DFT results

We ran HSE06 on a Pd dopant on a Ga site (Pd_Ga) in ZB GaAs (total magnetic moment 3 μB for q = 0 and 2 μB for q = -1) (remark: the spin is unsure) and found that its (0/-) thermodynamic transition level above the valence band edge is 0.54 eV and its (0/-) thermodynamic transition level below the conduction band edge is 0.81 eV.

When the etch step (*Ge)GeF3 → *GeF + GeF2(g) (GeF2 leaving; once the site has reacted with 2 HF) on hydrogen-terminated germanium (110) with one Ge-H bond per top-layer atom (cell area 1.36 nm²) is calculated with r²SCAN+rVV10 (remark: so low a frequency is only rough), the lower limit on the imaginary-mode frequency ν_i at the saddle point is 145 cm⁻¹.